DFT results

formula & case & method & remark & result \\
\hline
1L MoS$_2$, adsorbed fluorine at an areal density of 11.5 atoms/nm² & in-plane supercell area: 1.40 nm2 & r²SCAN+rVV10 & a rebuilt layer, which a real surface needn't reach; from a provisional projection; its electronic state is in doubt & mean F-Mo ICOHP (added F bonded to 1 Mo, with at least one of those over 0.6 Å above it) -6.01 eV; mean F-Mo bond order ICOBI (added F bonded to 1 Mo, with at least one of those over 0.6 Å above it) 0.78 \\
initially bare (010) surface of α-MoO$_3$ after O → 2 F exchange at 5.4 O sites per nm² & in-plane supercell area: 1.29 nm2 & r²SCAN+rVV10 & a rebuilt layer, which a real surface needn't reach; from a provisional projection; the slab may be too thin & mean F-Mo ICOHP (added F bonded to 1 Mo) -5.35 eV; mean F-Mo bond order ICOBI (added F bonded to 1 Mo) 0.67 \\
molybdenum (110) surface, bare before adsorption, with 1.2 × 10¹⁴ F atoms/cm² adsorbed & in-plane supercell area: 0.84 nm2 & r²SCAN+rVV10 & from a provisional projection & mean F-Mo ICOHP (added F bonded to 3 Mo) -1.84 eV; mean F-Mo bond order ICOBI (added F bonded to 3 Mo) 0.20 \\